β-Si3N4(0001) with surface group densities of 6.0 nm⁻² (OH) and 6.0 nm⁻² (NH), reaction N-H* + Ru(dmpd)2 → N-Ru(dmpd)* + Hdmpd (Ru(dmpd)2 = bis(2,4-dimethylpentadienyl)ruthenium), simulation cell cross-section 1.50 nm²; HSE06-D3(BJ)//r²SCAN+rVV10 (remark: r2SCAN+rVV10 missed its lab check on barriers; a higher saddle may lie on the way; the slab has a lower form); barrier height measured from the adsorbed state: 2.23 eV; apparent barrier (transition state vs. separated reactants): 1.27 eV
otherwise hydrogen-covered (110) surface of silicon, reaction SiH2CH3* + H* → SiH2* + CH4(g) (elimination from an adsorbed fragment; the group's CH3 leaves with the other site's H) at two bonded surface atoms (Ge-SiH2CH3 and Ge-H), slab area 1.25 nm² per cell; HSE06-D3(BJ)//r²SCAN+rVV10 with a ωB97M-V cluster correction (remark: not checked against measurements); activation barrier (from the start of the path): 2.81 eV
Cl-Ge(100) surface (2×1, 1 Cl on each dimer atom), etch step (*Ge)2(*GeCl)GeCl + H2O(g) + H2O(g) → (*Ge)2(*GeCl)Ge(OH) + HCl(g) + H2O(g) (H2O replacing Cl, with a second H2O as the proton's relay), supercell cross-section 1.28 nm²; HSE06-D3(BJ)//r²SCAN+rVV10 (remark: r2SCAN+rVV10 missed its lab check on barriers; a higher saddle may lie on the way; a lower path may exist; the saddle may be that of another motion); barrier height ΔE‡ above the adsorbed pre-reaction complex: 0.95 eV; E(TS) − E(separated reactants): 0.03 eV; reverse activation energy from an intermediate: 0.18 eV; overall activation energy (maximum energy rise from any state to any later state, desorption included): 1.56 eV
hydroxylated alpha-Al2O3 (0001) surface with 15.3 bridging OH groups per square nanometre, reaction O-H* + O-BCl2* → (O)2BCl* + HCl (later ligand exchange; following O-H* + BCl3 → O-BCl2* + HCl; the grafted B is bonded to one O of the surface), periodic surface cell, 1.37 nm²; r²SCAN+rVV10 (remark: this method missed its lab check on barriers); activation barrier: 0.47 eV; backward barrier from the adsorbed products: 0.87 eV; overall activation energy, largest rise from any state to a later one, with desorption included: 0.63 eV